Computed values

O vacancy near the interface of HfO2/SiO2 on Si(001) (model 2), depth 4.6 Å into a-HfO2 from the second SiO2–HfO2 interface (interface 3), bonded to 3 Hf / r²SCAN (remark: one site in one model; not converged with the cell's size; a lower structure may be missing; the same calculation in HSE06 missed its lab check) / effective U for charge state +1 -0.32 eV
reaction SiH3Cl* → SiH3* + Cl* on Si-terminated MnP-type RhSi(011) (axes b < a < c) precovered with 8.8 Cl per nm², 1.58 nm² of surface per periodic cell / RPBE//rev-vdW-DF2 (remark: not checked against measurements) / reaction energy with each species adsorbed separately 0.91 eV